Al4P2AsSb (space group P-42m)
functional: LDA
shear modulus (Hill average): 42.33 GPa
Young's modulus (Hill average): 106.9 GPa
elastic constant C11: 114.2 GPa
elastic constant C12: 55.60 GPa
elastic constant C13: 55.33 GPa

TaW3Mo2 (space group Cm), -2% uniaxial strain along [010]
functional: EAM (force field)
volume: 16.0 Å³ per atom

trigonal CrCl3 (space group P3212)
functional: rVV10
lattice constant a: 6.005 Å
mean distance to the nearest neighbour: 2.366 Å
experimental value: a = 6, c = 17.3 Å (hexagonal CrCl3 type)

rhombohedral LaLuAl2O6 (space group R32)
functional: PBE
remark: doubtful: it includes the strain energy of another functional's geometry
formation energy: -3.16 eV per atom